Compound; System; Theory; Remark; Change in specific resistance relative to the clean grain boundary [fΩ m²]; Sharvin-corrected specific resistance [fΩ m²]; Mean probability of electron backscattering at the interface [%]; Ballistic Landauer conductance per unit area [×10¹⁵ S/m²]
Al-site Sn in the Σ5 (310)/[001] symmetric tilt GB of RuAl with the CsCl structure; 3.55 solute atoms per nm²; r²SCAN + Landauer transport; "this method missed its lab check on pure metals' clean boundaries; may not be converged"; 0.060; 2.45; 76.2; 0.3108
F at the Σ3(111)[11̄0] coherent twin boundary in fcc Cu; substituting for Cu, 6.02 solute atoms per nm²; LAK + Landauer transport; "the same calculation in r2SCAN missed its lab check on pure metals' clean boundaries; the solute hardly binds there; the solute's site lies off the boundary plane; may not be converged"; 1.22; 1.25; 58.2; 0.4663
Si at the Σ11 [11̄0] symmetric tilt grain boundary with (113) boundary plane in fcc Rh; substituting for Rh, 2.78 solute atoms per nm²; LAK + Landauer transport; "the same calculation in r2SCAN missed its lab check on pure metals' clean boundaries; may not be converged"; 0.137; 0.323; 43.5; 1.349
aluminum at the symmetric [001] tilt boundary Σ13 (510) of bcc molybdenum; substituting for Mo, 1.32 solute atoms per nm²; PBEsol + Landauer transport; "the same calculation in r2SCAN missed its lab check on pure metals' clean boundaries; may not be converged"; 0.098; 0.658; 45.5; 0.6922